| crystal | case | functional | remark | thermochemical reaction threshold ΔE(0 K) [eV] |
|---|---|---|---|---|
| gas-phase dissociative ionization e⁻ + RhCp(PH3) → Rh(PH3)⁺ + Cp + 2 e⁻ | - | PBE0-D3(BJ)//ωB97X-D3(BJ) | not checked against measurements; a ground state's spin is unsure | 9.68 |
| gas-phase electron-impact dissociative ionization e + CFBrI2 → CFBrI⁺ + I + 2e | - | B2GP-PLYP-D3(BJ)//ωB97X-D3(BJ) | this method's mean absolute error is over its lab check's limit | 9.61 |
| gas-phase dissociative electron attachment e⁻ + MgCl(NMe2) → MgCl + NMe2⁻ | - | CCSD(T)//ωB97X-D3(BJ) | not checked against measurements | 2.43 |
| gas-phase dissociative ionization e⁻ + AlMe(OAc) → AlMe + OAc⁺ (rearranged) + 2 e⁻ | - | ωB97M-V//ωB97X-D3(BJ) | not checked against measurements | 11.71 |
| gas-phase ion-pair dissociation e⁻ + AlBrI → AlBr⁺ + I⁻ + e⁻ | - | r²SCAN-D4//ωB97X-D3(BJ) | not checked against measurements | 7.73 |
| gas-phase dissociative ionization e⁻ + SiMe2(SiH3) → SiMe2⁺ + SiH3 + 2 e⁻ | - | r²SCAN-D4//ωB97X-D3(BJ) | not checked against measurements | 9.94 |
| gas-phase electron-impact dissociative ionization e + FeI2 → FeI⁺ + I + 2e | - | PBE0-D3(BJ)//ωB97X-D3(BJ) | not checked against measurements; includes a large, rough spin-orbit shift | 10.99 |
| the gas-phase dissociative electron attachment e⁻ + TaClBr2 → TaBr2⁻ + Cl | - | PBE0-D3(BJ)//ωB97X-D3(BJ) | not checked against measurements; a ground state's spin is unsure | 3.21 |
| gas-phase dissociative ionization e⁻ + InMe2(NCO) → InMe(NCO)⁺ + CH3 + 2 e⁻ | - | PBE0-D3(BJ)//ωB97X-D3(BJ) | not checked against measurements | 9.53 |
| gas-phase dissociative ionization e⁻ + MoOCl(NMe2) → MoCl(NMe2)⁺ + O + 2 e⁻ | - | ωB97M-V//ωB97X-D3(BJ) | not checked against measurements; a ground state's spin is unsure | 13.34 |
| gas-phase dissociative ionization e⁻ + tBuBr → tBu⁺ + Br + 2 e⁻ | parent molecule: tert-butyl bromide | r²SCAN-D4//ωB97X-D3(BJ) | - | 9.55 |
| the gas-phase dissociative ionization e⁻ + SiH2(OH2) → SiH2⁺ + H2O + 2 e⁻ | - | ωB97M-V//ωB97X-D3(BJ) | not checked against measurements | 9.63 |
| the gas-phase dissociative ionization e⁻ + nPrSH → CH3CH2CHSH⁺ + H + 2 e⁻ | parent molecule: 1-propanethiol | B2GP-PLYP-D3(BJ)//ωB97X-D3(BJ) | not checked against measurements | 10.60 |
| the gas-phase dissociative ionization e⁻ + Hf(NCO) → Hf + NCO⁺ + 2 e⁻ | - | ωB97M-V//ωB97X-D3(BJ) | not checked against measurements; an atom's spin-orbit lowering may be too small | 16.90 |
| gas-phase dissociative ionization e⁻ + Ta(NMe2)4 → Ta(NMe2)3 + NMe2⁺ + 2 e⁻ | - | PBE0-D3(BJ)//ωB97X-D3(BJ) | not checked against measurements; a ground state's spin is unsure; the ion is taken intact, though it has a lower isomer | 12.28 |
| the gas-phase dissociative electron attachment e⁻ + TiF3Cl → TiF2Cl⁻ + F | - | ωB97M-V//ωB97X-D3(BJ) | not checked against measurements; a ground state's spin is unsure | 3.98 |